Computed values

Calculations on Ca2ScRuO6 (C2/m) with r²SCAN yield a formation energy from the elements of -2.78 eV/atom.
With PBEsol, we obtain for fluorite-type NpH2 (+2.4% biaxial strain in the (001) plane) (remark: not the ground state) a D(E) averaged from about 0.2 eV below to about 0.2 eV above EF of 1.516 states/eV per atom, an average Fermi velocity of 1.328 10⁵ m/s, a degree of spin polarisation around EF of 75.60 %, a maximum atom-resolved spin moment of 2.925 μ_B, a total energy per atom referenced to zero strain of 1.780 meV per atom and an average in-plane stress (σxx + σyy)/2 (tensile > 0) of 1.030 GPa.
Calculations on rhombohedral CsInI3 (R-3, no. 148) (+1.5% biaxial strain in the (0001) plane) with PBEsol yield a mean atomic volume of 44.1 Å³/atom.
Calculations on tetragonal Co2AgCu3 (P4/mmm, no. 123) with r²SCAN yield a mean atomic volume of 12.4 Å³/atom.